Calculated properties

r2SCAN+rVV10 gives the reaction O-H* + GaMe3 → O-GaMe2* + CH4 (GaMe3 = trimethylgallium) at a full inhibitor layer of (dimethylamino)trimethylsilane (bound by SiMe3(NMe2) + H* → SiC3H9* + C2H7N; 2.5 per nm²) on amorphous HfO2 with 6.7 OH per nm² (1.19 nm² cell) (remark: not checked against measurements; one patch of a glass that a learned potential made) a ΔE‡ relative to the separated reactants of -0.20 eV, an activation energy E<sub>a</sub> referenced to the adsorbed state of 0.60 eV, a TS energy on the inhibited surface relative to that on the uninhibited surface, each at its best site of 0.45 eV, an energy of the adsorbed products relative to the separated reactants of -1.68 eV and an overall energy change of reaction from isolated reactants to isolated products of -1.63 eV.